Calculated properties

r2SCAN meta-GGA predicts that BaSc2F8 in C2/m (remark: without LO-TO splitting) has a highest optical phonon frequency at Γ of 486 cm-1.
r²SCAN+rVV10 gives K3BiSe3 in P213 (remark: without LO-TO splitting) a highest optical phonon frequency at Γ of 199 cm-1.
r²SCAN+rVV10 gives Ge2TeSe in Pmc21 (remark: without LO-TO splitting) a highest optical phonon frequency at Γ of 205 cm-1.
r2SCAN meta-GGA gives Cr2GeS4 in Fd-3m (remark: has imaginary modes; without LO-TO splitting) a highest optical phonon frequency at Γ of 306 cm-1.